First-principles data

Formula, Symmetry, System, Functional, Theoretical band gap Eg [eV]
HfMnRu2, P4/mmm, on the lattice of NbMnRu2, r2SCAN meta-GGA, 0.00
GaMo6Ti, Amm2, -, HSE06 hybrid DFT, 0.00
Li5InO4, C2/m, -, HSE06 hybrid DFT, 3.27
Al2PdPt, Fm-3m, -, r2SCAN meta-GGA, 0.00
rubidium auride, P-6m2, same cell size and shape as CsAu, DFT-LDA, 1.86
Nb2HfSe5Te, Cm, -, MN12-SX, 0.00
MoWGe4, P4/mmm, -, rMS-RPBEl, 0.00
CaNa2Cl4, C2/m, -, r2SCAN+D3(BJ), 5.78